[PET-OMAD-S (machine-learned potential)] TaZrN in P4/nmm: formation energy from the elements = -0.93 eV per atom
[PBEsol] NbMo3O8 in C2/m: formation energy from the elements = -2.17 eV per atom